Computed values

| Crystal | Space group | Method | Remark | Result |
|---|---|---|---|---|
| CuTaO3 | C2/m, monoclinic | r2SCAN | - | max. Γ phonon freq. (computed cell) 923.8 1/cm |
| Na5LiCl3Br3 | P1, triclinic | HSE06 | - | max. Γ phonon freq. (computed cell) 304.8 1/cm; Li2ClBr–Na2ClBr mixing energy (P-4m2 endmembers as reference) 3.522 meV per atom |
| Bi2Te2S | C2/m | r2SCAN+D3(BJ) | - | max. Γ phonon freq. (computed cell) 203.8 1/cm |
| ZrSnO4 | I4_1/a, tetragonal | r2SCAN+D3(BJ) | - | max. Γ phonon freq. (computed cell) 730.1 1/cm |
| SrCoO2 | P3_121, trigonal | r2SCAN | - | max. Γ phonon freq. (computed cell) 620.0 1/cm; largest single-site spin moment (m_max) 2.450 Bohr magnetons |
| rhombohedral NiF3 | R-3c, rhombohedral | r2SCAN | doubtful: the cell's symmetry or starting geometry may have kept it from a lower structure | max. Γ phonon freq. (computed cell) 573.8 1/cm |
| InSb3STeSe4 | Cm, monoclinic | r2SCAN+D3(BJ) | - | max. Γ phonon freq. (computed cell) 236.8 1/cm; InSb3STe5–InSb3SSe5 mixing energy (Cm endmembers as reference) -1.821 meV per atom |
| Cs2KLaI6 | Fm-3m, cubic | PET-MAD-S 1.6+D3(BJ) (machine-learned potential) | - | max. Γ phonon freq. (computed cell) 159.5 1/cm |
| TiAgIn | F-43m, cubic | WC | - | max. Γ phonon freq. (computed cell) 227.0 1/cm |
| MgSe | I-4m2, tetragonal | HSE06 | - | max. Γ phonon freq. (computed cell) 305.0 1/cm |
| CdAsBr | P2_1/m, monoclinic | r2SCAN+D3(BJ) | - | max. Γ phonon freq. (computed cell) 277.5 1/cm |
| TaNb3P2N2 | Cm | r2SCAN | - | max. Γ phonon freq. (computed cell) 496.7 1/cm; TaNb3P4–TaNb3N4 mixing energy (Cm endmembers as reference) 258.6 meV per atom |
| Ra2SrSe3 | Immm, orthorhombic | r2SCAN | - | max. Γ phonon freq. (computed cell) 141.2 1/cm |
| ordered Hf0.5Zr0.5Ta0.5Nb2.5S6 | P1, triclinic | HSE06 | - | max. Γ phonon freq. (computed cell) 430.3 1/cm; Zr2TaNb5S12–Hf2TaNb5S12 mixing energy (P1 endmembers as reference) 0.078 meV per atom |
| CuInS2 | C2/m, monoclinic | PBEsol | - | max. Γ phonon freq. (computed cell) 430.3 1/cm |
| La5Cu | P4/mmm, tetragonal | SevenNet-l3i5 (machine-learned potential) | - | max. Γ phonon freq. (computed cell) 89.31 1/cm |
| MgCdS2 | I-42d | PET-MAD-S 1.6 (machine-learned potential) | - | max. Γ phonon freq. (computed cell) 352.2 1/cm |
| Pd3TeSe | R3, rhombohedral | PET-OMat-S (machine-learned potential) | - | max. Γ phonon freq. (computed cell) 194.1 1/cm; Pd3Te2–Pd3Se2 mixing energy (R32 endmembers as reference) -2.383 meV per atom |
| AcSeCl | F-43m, cubic | r2SCAN | - | max. Γ phonon freq. (computed cell) 195.0 1/cm |
| KScSTe | R3m | r2SCAN | - | max. Γ phonon freq. (computed cell) 290.8 1/cm |
| InF | P4/nmm | r2SCAN+rVV10 | - | max. Γ phonon freq. (computed cell) 270.0 1/cm |
| CsRbSnBrCl3I2 | C2, monoclinic | r2SCAN | - | max. Γ phonon freq. (computed cell) 278.2 1/cm |
| AgInTeSe | I212121 | r2SCAN | - | max. Γ phonon freq. (computed cell) 193.2 1/cm; AgInTe2–AgInSe2 mixing energy (I-42d endmembers as reference) 11.83 meV per atom |
| BaCa2SiO5 | P-42m | MACE-MPA-0 (machine-learned potential) | - | max. Γ phonon freq. (computed cell) 886.5 1/cm |
| Li2Ge2AsP | Pm | r2SCAN | - | max. Γ phonon freq. (computed cell) 354.0 1/cm |
| ordered Na0.5Li0.5Cl | Amm2, orthorhombic | r2SCAN+D3(BJ)-ATM | - | max. Γ phonon freq. (computed cell) 297.9 1/cm |
| Li3SO4F | P-43m, cubic | optB86b-vdW | - | max. Γ phonon freq. (computed cell) 1071 1/cm |
| fluorite-type BaBr2 | - | r2SCAN+D3(BJ) | - | max. Γ phonon freq. (computed cell) 122.5 1/cm |
| BeZn3Te4 | P-43m | r2SCAN | - | max. Γ phonon freq. (computed cell) 410.0 1/cm; ZnTe–BeTe mixing energy (F-43m endmembers as reference) 12.46 meV per atom |
| CuAgSe4O10 | P-1, triclinic | r2SCAN+D3(BJ) | doubtful: the cells may be in different spin or electronic states, so their differences needn't come from the stated change | max. Γ phonon freq. (computed cell) 843.6 1/cm |
| BaSrO4 | Cmmm | r2SCAN | - | max. Γ phonon freq. (computed cell) 928.6 1/cm |
| CsLi2Cl3 | P-4m2, tetragonal | r2SCAN | - | max. Γ phonon freq. (computed cell) 397.8 1/cm |